DFT results

- ordered SrHf0.5Ti0.5O3 in I4/m, neutral Sr vacancy (VSr), 40-atom supercell: PBE (remark: doubtful) net spin moment of the cell 0.433 μB, largest spin moment on one atom 0.028 μB
- MgS in P6_3mc, neutral Mg vacancy (VMg) (site 3 of 4), 64-atom supercell: PBE+D4 net spin moment of the cell 2 μB, largest spin moment on one atom 0.357 μB
- LiH2N in C2, neutral Li vacancy (VLi) (4-fold site), 32-atom supercell: PBE net spin moment of the cell 0.999 μB, largest spin moment on one atom 0.157 μB
- GeSiN2O in Cm, S incorporated on the N sublattice (SN) (next to 1 Ge and 2 Si), 8.33% S-doped: PBEsol net spin moment of the cell 0.926 μB, largest spin moment on one atom 0.086 μB
- ordered Mg0.5Zn0.5O in Pmn2_1, N incorporated on the O sublattice (NO) (next to 1 Mg and 3 Zn), +1% equibiaxial strain parallel to (001), a {100} plane of the underlying tetragonal lattice, N doping level 12.5%: PBEsol net spin moment of the cell 1 μB, largest spin moment on one atom 0.417 μB
- Li2PdH4 in I4/mmm, neutral H vacancy, 28-atom cell: vdW-DF-C09 (remark: doubtful: the moment doesn't fit the electron count, so bands are partly filled on this k-mesh) net spin moment of the cell 0.886 μB, largest spin moment on one atom 0.291 μB
- SnSi5C6 in P3m1, neutral Si vacancy (VSi) (site 2 of 5), 36-atom supercell: PBE (remark: doubtful: the moment doesn't fit the electron count, so bands are partly filled on this k-mesh) net spin moment of the cell 0.717 μB, largest spin moment on one atom 0.198 μB
- Mg2PBr in R3m, Si incorporated on the P sublattice (SiP), site fraction 1/7: HSE06 net spin moment of the cell 1 μB, largest spin moment on one atom 0.218 μB
- Al3PSb2 in Cm, Sn substituting for Al (next to 2 P and 2 Sb), 1 in 15: PBEsol (remark: doubtful) net spin moment of the cell 0.250 μB, largest spin moment on one atom 0.026 μB
- sinoite (Si2N2O), Sb incorporated on the Si sublattice (SbSi), site fraction 1/12: r2SCAN net spin moment of the cell 1 μB, largest spin moment on one atom 0.220 μB
- ordered W0.25Mo0.75Te2 in P-6m2, neutral Te vacancy (VTe) (site 1 of 4), 36-atom supercell: rVV10 net spin moment of the cell 2 μB, largest spin moment on one atom 0.538 μB
- HfSiC2 in P1, B substituting for C (site 6 of 8), 1 in 16: LDA (remark: doubtful: the moment doesn't fit the electron count, so bands are partly filled on this k-mesh) net spin moment of the cell 0.765 μB, largest spin moment on one atom 0.270 μB
- Na2Cu2TeO6 in C2/m, neutral H interstitial (H(i)), 33-atom supercell: PBEsol net spin moment of the cell 1 μB, largest spin moment on one atom 0.541 μB
- ordered Sc0.75In0.25N in Fmmm, C incorporated on the N sublattice (CN) (site 2 of 3), site fraction 1/16: LDA (remark: doubtful) net spin moment of the cell 0.012 μB, largest spin moment on one atom 0.003 μB
- BaSr2Ti3O9 in P-3m1, neutral O vacancy (VO) (site 2 of 2), 30-atom supercell: PBE (remark: doubtful) net spin moment of the cell 0.442 μB, largest spin moment on one atom 0.030 μB
- CaY2Te2Se2 in P2/m, Bi substituting for Se, 1 in 8: r2SCAN net spin moment of the cell 1 μB, largest spin moment on one atom 0.322 μB